* W2TeO9 in P4/mmm, (001) biaxial strain, ε = -2%: r2SCAN meta-GGA V/N 13 A^3/atom